the reaction Ir(CH2CHCH2)(CO)3* → Ir(CH2CHCH2)(CO)2* + CO* on Ir(211) precovered with 7.7 O per nm², 1.82 nm² cell | harmonic transition-state theory on rev-vdW-DF2 (remark: this method missed its lab check on clean surfaces' barriers; an adsorbed state may be short-lived; it may split as it lands; may be too fast, as any rise to the separated fragments isn't counted) | log10(kf/s⁻¹) at 200 °C 13.0 | log10(kf/s⁻¹) at 300 °C 13.0 | log10(kf/s⁻¹) at 400 °C 13.0